DFT results

## fluorinated bixbyite Y2O3(111), with 3.1 bridging F per nm², O atom (in ClMoO2; bonded to Mo) of reacted MoO2Cl2 (split into ClMoO2 (on O and Y) and Cl (on Y)), coverage 0.52 per nm²
PBEsol ΔSCF on r2SCAN+rVV10 geometries results
remark: not checked against measurements; other products may be lower; less sure, as electrons probably drifted into a level that the hole pulls down
E_B(O 1s) − E_B(O 1s, O bonded to Mo in MoO2Cl2 gas): -2.14 eV

## am-In2O3, O atom (neighbours In at 2.06 Å (which has 5 O), In at 2.07 Å (5 O), In at 2.07 Å (6 O); 2.51 Å from the defect) at an O vacancy (charge 0; the missing O was bonded to 4 In; nearest metals In at 1.9 Å, In at 2.0 Å, In at 2.4 Å, In at 2.5 Å and In at 3.6 Å)
LAK ΔSCF on r2SCAN geometries results
remark: not checked against measurements; a learned potential made the glass; it may ionize in a larger cell
E_B(O 1s) − ⟨E_B(O 1s, defect-free film)⟩: -0.10 eV

## aminated m-HfO2(001) surface with bridging NH2 and bridging OH coverages of 3.8 and 3.8 nm⁻², respectively, O atom (bonded to C, and to Hf of the surface; accepting an H bond from O) of intact adsorbed acetylacetone (enol), θ = 0.95 nm⁻²
PBEsol ΔSCF on r2SCAN+rVV10 geometries results
remark: not checked against measurements; the surface is metastable, as it has a lower form; at best metastable, as a reacted form is lower
O 1s binding energy minus that of O bonded to C in gaseous acetylacetone: -0.46 eV

## orthorhombic Hf0.5Zr0.5O2(100)/amorphous SiO2 stack, O atom (bonded to 1 Si at 1.61 Å, 1 Zr at 2.16 Å and 1 Hf at 2.60 Å; 3.0 Å from the defect's centre; 0.3 Å into the amorphous SiO2 from the interface) at an O vacancy with added Cl (charge -1; 0.6 Å into the orthorhombic Hf0.5Zr0.5O2 from the interface) in a stack
PBEsol ΔSCF on HSE06 geometries results
remark: atoms' shifts narrowly missed their lab check; one small model of the interface; the alloy is an ordered stand-in
ΔBE (O 1s, same atom, with defect minus without): -0.53 eV
ΔE_B^initial(O 1s) vs. the same atom without the defect: -0.46 eV
contribution of final-state screening to the oxygen 1s XPS shift compared with the same atom without the defect: -0.07 eV

## non-crystalline In–Ga–Zn oxide with [In]:[Ga]:[Zn] = 1:1:4, O atom (neighbours Ga at 1.81 Å (which has 4 O), Ga at 1.85 Å (4 O), In at 2.52 Å (6 O); 2.66 Å from the defect) at interstitial H (charge -1; as H on metal; nearest metals Zn at 1.6 Å, Ga at 2.2 Å, Ga at 2.6 Å, Ga at 3.0 Å and Zn at 3.1 Å)
HSE06 ΔSCF on r2SCAN geometries results
remark: not checked against measurements; a learned potential made the glass; usually not the lowest form at this charge; includes a lasting rearrangement of the glass; without the cell's charged background, about 0.2 eV higher per unit of positive charge
E_B(O 1s) − ⟨E_B(O 1s, defect-free film)⟩: -0.42 eV

## non-crystalline In–Ga–Zn oxide with [In]:[Ga]:[Zn] = 2:1:1, O atom (neighbours Ga at 1.89 Å (which has 4 O), In at 2.14 Å (5 O), In at 2.15 Å (5 O); 2.33 Å from the defect) at an O vacancy with one H 3.7 Å away (charge -1; as H on metal; the missing O was bonded to 1 In, 1 Ga and 1 Zn; the metals nearest to the vacant site are In at 2.2 Å, In at 2.6 Å, Ga at 3.3 Å, Zn at 3.6 Å and Ga at 3.8 Å)
r2SCAN ΔSCF results
remark: not checked against measurements; a learned potential made the glass; it may ionize in a larger cell; metals trap two of the electrons, and in HSE06 such forms are almost never as stable as charge +1; includes a lasting rearrangement of the glass; without the cell's charged background, about 0.2 eV higher per unit of positive charge
E_B(O 1s) − ⟨E_B(O 1s, defect-free film)⟩: 0.26 eV

## non-crystalline In–Ga–Zn oxide with [In]:[Ga]:[Zn] = 1:3:6, O atom (neighbours Ga at 1.89 Å (which has 4 O), Zn at 2.00 Å (4 O), In at 2.15 Å (5 O), Zn at 2.16 Å (3 O); 2.4 Å from the defect) at an O vacancy (charge 0; the missing O was bonded to 1 Ga and 3 Zn; nearest metals Zn at 1.5 Å, Ga at 2.2 Å, Zn at 2.4 Å, Zn at 2.6 Å and Ga at 3.1 Å)
HSE06 ΔSCF on r2SCAN geometries results
remark: not checked against measurements; a learned potential made the glass; it may ionize in a larger cell
E_B(O 1s) − ⟨E_B(O 1s, defect-free film)⟩: 0.05 eV

## clean rutile SnO2(110) surface, O atom (in C5HF6O2; bonded to C, and to Sn of the surface; one of 2 alike) of reacted hexafluoroacetylacetone (enol) (split into C5HF6O2 (on Sn) and H (on O)), θ = 0.78 nm⁻²
PBEsol ΔSCF on r2SCAN+rVV10 geometries results
remark: not checked against measurements; other products may be lower
O 1s binding energy shift with respect to O bonded to C in Hhfac vapor: -0.89 eV

## non-crystalline In–Ga–Zn oxide with [In]:[Ga]:[Zn] = 3:1:1, O atom (neighbours Ga at 1.89 Å (which has 4 O), In at 2.17 Å (6 O), In at 2.20 Å (6 O), In at 2.29 Å (5 O)), no defects, quench #6
HSE06 ΔSCF on r2SCAN geometries results
remark: not checked against measurements; a learned potential made the glass
E_B(O 1s) − ⟨E_B(O 1s, defect-free film)⟩: -0.01 eV

## HfO2/SiO2 on a (001)-oriented silicon substrate, O atom (bonded to 3 Hf at 2.01 to 2.11 Å; 2.5 Å from the defect's centre; 4.5 Å into the amorphous HfO2 from the SiO2/HfO2 interface nearest the channel's upper face) at an O vacancy (charge 0; 3.5 Å into the amorphous HfO2 from the SiO2/HfO2 interface nearest the channel's upper face) in a stack
HSE06 ΔSCF results
remark: atoms' shifts narrowly missed their lab check; one small model of the interface; includes this model's interface dipole
O 1s XPS chemical shift from the mean line inside the amorphous SiO2 on the top face of the channel in the defect-free stack: -1.48 eV

## amorphous Al2O3/amorphous InGaZnO4 heterostructure, O atom (bonded to 1 H at 0.97 Å and 2 In at 2.15 to 2.22 Å; bonded to the added H; 6.9 Å into the amorphous InGaZnO4 from the interface) at W on Ga's site with added H (charge +4; 6.7 Å into the amorphous InGaZnO4 from the interface) in a stack
PBEsol ΔSCF on HSE06 geometries results
remark: atoms' shifts narrowly missed their lab check; one small model of the interface; includes a wider rearrangement of the stack
ΔBE (O 1s, same atom, with defect minus without): 2.13 eV
ΔE_B^initial(O 1s) vs. the same atom without the defect: 1.40 eV
contribution of final-state screening to the oxygen 1s XPS shift compared with the same atom without the defect: 0.73 eV

## non-crystalline In–Ga–Zn oxide with [In]:[Ga]:[Zn] = 3:2:1, O atom (neighbours Ga at 1.90 Å (which has 5 O), Zn at 1.99 Å (5 O), In at 2.10 Å (6 O); 2.47 Å from the defect) at an O vacancy (charge 0; the missing O was bonded to 1 In and 2 Ga; nearest metals Ga at 1.5 Å, Ga at 1.7 Å, In at 2.7 Å, Ga at 3.3 Å and Zn at 3.6 Å)
r2SCAN ΔSCF results
remark: not checked against measurements; a learned potential made the glass
E_B(O 1s) − ⟨E_B(O 1s, defect-free film)⟩: -0.20 eV